First-principles data

According to r2SCAN meta-GGA, TiFe$_{4}$Al (F$\bar{4}$3m) has an absorptive part of the interband relative permittivity at 3 eV of 16 and an absorptive part of the interband relative permittivity at 5 eV of 8.6.

According to r2SCAN meta-GGA, ScMg$_{2}$Au$_{4}$Al (R$\bar{3}$m) has an absorptive part of the interband relative permittivity at 0.5 eV of 84, an absorptive part of the interband relative permittivity at 0.75 eV of 68, an absorptive part of the interband relative permittivity at 1 eV of 51, an absorptive part of the interband relative permittivity at 1.25 eV of 37, an absorptive part of the interband relative permittivity at 1.5 eV of 23 and an absorptive part of the interband relative permittivity at 2 eV of 17.